TASK gives SrCa2MoN4 (space group Pmn21) (remark: doubtful) a hole effective mass (harmonic mean over directions) of 1.788 m_0.

r²SCAN predicts that In2Si2O7 (space group Fd-3m) (+2% biaxial strain in the (001) plane, other dimensions held) (remark: doubtful) has a hole effective mass (harmonic mean over directions) of 1.640 m_0.

r²SCAN gives Cs2Mg2KTlTe4 (space group Cm) (+4.5% shear strain between [100] and [010]) a hole effective mass (harmonic mean over directions) of 0.747 m_0, a strain energy of 3.204 meV atom⁻¹ and a shear stress σ_s of 0.540 GPa.

WC gives tetragonal silicon dioxide (SiO2) (space group P4_2/mnm) (on the lattice of GeO2) a hole effective mass (harmonic mean over directions) of 1.319 m_0.